DFT results

* AuLaSiZn2 (space group Imm2, #44), +1.2% strain applied along the [100] axis: r2SCAN electronic density of states near the Fermi level (within about 0.2 eV) 0.338 states/eV per atom, E_strained − E_unstrained 0.851 meV/atom, uniaxial stress σ (positive in tension) 1.333 GPa
* CaIrIn (space group Pnma): PBEsol formation energy -0.41 eV atom⁻¹